## AgPt4Ca in F-43m
BLYP results
mean density of states in a window of roughly ±0.4 eV centred on E_F: 0.538 states/eV per atom

## Zr2HfSe3Te3 in P3m1
optPBE-vdW results
mean density of states in a window of roughly ±0.4 eV centred on E_F: 0.261 states/eV per atom

## InPd3As in P1
SOGGA results
mean density of states in a window of roughly ±0.4 eV centred on E_F: 0.392 states/eV per atom

## MoW2VSi8 in P4/mmm, substitutional antimony on the silicon site (next to 5 Si, 4 V and 1 W), 1 in 32
rev-vdW-DF2 results
mean density of states in a window of roughly ±0.4 eV centred on E_F: 0.218 states/eV per atom

## SnSTe in Imma
r2SCAN results
mean density of states in a window of roughly ±0.4 eV centred on E_F: 0.203 states/eV per atom

## AlGa6AsSb6 in R3m, neutral antimony vacancy (site 1 of 6), 42-atom cell
HSE06 results
mean density of states in a window of roughly ±0.4 eV centred on E_F: 0.102 states/eV per atom

## In2Ag7Au3 in P3m1, substitutional lead on the silver site (site 1 of 7), 1 in 28
HSE06 results
remark: doubtful: the cells may differ in a second way, such as a distortion that only some of them made, so their differences needn't come from the stated change
mean density of states in a window of roughly ±0.4 eV centred on E_F: 0.283 states/eV per atom

## IrGe4 in P3121, Bi substituting for Ge (site 2 of 3), 1 in 24
r2SCAN results
mean density of states in a window of roughly ±0.4 eV centred on E_F: 0.189 states/eV per atom

## Mo13Ti13Si2C24 in P1, far pair
HSE06 results
remark: doubtful: the cells may differ in a second way, such as a distortion that only some of them made, so their differences needn't come from the stated change
mean density of states in a window of roughly ±0.4 eV centred on E_F: 0.071 states/eV per atom

## Ta2Se in P4/nmm
r2SCAN+rVV10 results
mean density of states in a window of roughly ±0.4 eV centred on E_F: 0.558 states/eV per atom

## body-centered cubic W, substitutional aluminum atom, 1 in 32
r2SCAN+SOC results
mean density of states in a window of roughly ±0.4 eV centred on E_F: 0.373 states/eV per atom

## VHfNbC3 in P3m1
r2SCAN+SOC results
mean density of states in a window of roughly ±0.4 eV centred on E_F: 0.316 states/eV per atom

## Nb2NiS6 in C2/m, neutral niobium vacancy, 27-atom cell
rVV10 results
mean density of states in a window of roughly ±0.4 eV centred on E_F: 0.320 states/eV per atom

## TiSTe in P2/m, substitutional selenium on the tellurium site, 1 in 8
optPBE-vdW results
mean density of states in a window of roughly ±0.4 eV centred on E_F: 0.428 states/eV per atom

## Sn3TaS4Se4 in P2/m, neutral selenium vacancy (next to 1 Sn and 2 Ta), 24-atom cell
rVV10 results
mean density of states in a window of roughly ±0.4 eV centred on E_F: 0.232 states/eV per atom

## Pd16Te15Cl in P-6m2
TPSS results
mean density of states in a window of roughly ±0.4 eV centred on E_F: 0.537 states/eV per atom

## CuInSn2 in P4/mmm
HSE06 results
mean density of states in a window of roughly ±0.4 eV centred on E_F: 0.366 states/eV per atom

## CaY3Ag4 in P4/mmm
TM results
mean density of states in a window of roughly ±0.4 eV centred on E_F: 0.756 states/eV per atom

## gamma-Ni31Si12, neutral nickel vacancy (site 8 of 8), 43-atom cell
PBEsol results
mean density of states in a window of roughly ±0.4 eV centred on E_F: 0.700 states/eV per atom

## Ru4OsCrV6 in Immm
r2SCAN results
mean density of states in a window of roughly ±0.4 eV centred on E_F: 1.080 states/eV per atom
shear modulus (VRH average): 115.1 GPa
Young's modulus E in the Hill approximation: 303.0 GPa
energy of mixing ΔE_mix (reference states: V6CrRu5 and V6CrOs5, both in space group Immm): -4.079 meV/atom
isotropic Poisson ratio (VRH): 0.316
longitudinal wave speed c_L in a polycrystal: 6.536 km/s

## CaBe2Ge2-type Co2ThP2, substitutional arsenic on the phosphorus site (4-fold site), 1 in 12
r2SCAN+rVV10 results
mean density of states in a window of roughly ±0.4 eV centred on E_F: 0.352 states/eV per atom
spin polarisation near the Fermi level: 5.52 %
net spin magnetic moment per cell: 4.108 μB
largest local spin magnetic moment μ_spin: 0.943 μB

## In2Hf in P4/mmm
r2SCAN-L results
mean density of states in a window of roughly ±0.4 eV centred on E_F: 0.701 states/eV per atom

## GaFe5P in P4/mmm, substitutional cobalt on the iron site (12-fold site), 1 in 20
r2SCAN results
mean density of states in a window of roughly ±0.4 eV centred on E_F: 0.588 states/eV per atom
spin polarisation near the Fermi level: -18.66 %
net spin magnetic moment per cell: 47.16 μB
largest local spin magnetic moment μ_spin: 2.691 μB

## NiMnN2 in I-42d, substitutional magnesium on the nickel site, 1 in 8
r2SCAN results
mean density of states in a window of roughly ±0.4 eV centred on E_F: 0.667 states/eV per atom